Calculated properties

formula  case  functional  remark  result
w-aluminum nitride  complex of Mg incorporated on the Al sublattice and Mg incorporated on the Al sublattice, charge -1, spin 1/2, about Cs symmetry, nucleus: Mg with 4 N at 1.99 to 2.14 Å, part of the defect, 2.14 Å from the atom with the most spin  PBEsol on HSE06 geometries  the isotropic part lacks core polarization  isotropic ²⁵Mg hyperfine coupling a 3.63 MHz; axial ²⁵Mg hyperfine coupling b (A∥ = a + 2b) -1.32 MHz
isolated slab with 6 metal-atom layers built from bulk ferroelectric Pca21 HfO2 in the (001) orientation  polar axis [001], 1 HF added to each side of the 26 Å² surface cell, positive and negative refer to the as-cut polarization  r²SCAN+rVV10  not checked against measurements; the film left that phase as it relaxed, and what it became depends on the search; sensitive to the arrangement of H; the k-mesh can miss a band edge  ionisation energy (polarization's negative face) 7.76 eV; electron affinity (polarization's negative face) 3.09 eV
TiN(111)/o-Hf0.5Zr0.5O2/TiN(111) heterostructure with extra O at an areal density of 5.6 nm⁻²  added Y atom (bonded to 7 O at 2.16 to 2.69 Å; 2.9 Å into the orthorhombic Hf0.5Zr0.5O2 from the electrode's outer plane that the polarization points towards) at Y on Hf's site (2.9 Å into the orthorhombic Hf0.5Zr0.5O2 from the electrode's outer plane that the polarization points towards) in a stack  PBEsol ΔSCF on r²SCAN geometries  atoms' shifts narrowly missed their lab check; one small model of the interface; the oxide has a head-to-head domain wall; a final state screened by an electron from the metal, up to 1 eV under the poorly screened one; the oxide's binding energies are probably too high  difference of the Y 3d binding energy from that of gaseous YF3 (the solid's counted from the Fermi level, and the gas's from the vacuum level) -8.28 eV
In-Ga-Zn oxide (amorphous, 4:1:1 metal atomic ratio)  Ga atom (neighbours O at 1.82, 1.83, 1.85 and 1.88 Å; nearest metal In at 3.04 Å), quenched structure 7, no defects  LAK ΔSCF on r²SCAN geometries  not checked against measurements; a learned potential made the glass  core-level Ga 2p binding-energy shift (relative to its element's mean in the defect-free film) -0.37 eV